DFT results

Within r²SCAN+rVV10, the ligand transfer F* + SiCl(CH3)3 → Cl* + SiF(CH3)3, which hands Cl to a top Mg atom (originally bonded to 5 F) on (110) MgF2 surface (surface area of 1.58 nm² per cell) is found to have a chlorine-magnesium distance in the transition-state geometry, for the bond that forms of 2.46 Å, a silicon-fluorine distance in the transition-state geometry, for the bond that forms of 2.18 Å, a silicon-chlorine distance in the transition-state geometry, for the bond that breaks of 2.40 Å and a lower bound on the imaginary frequency of the first-order saddle point of 124 1/cm.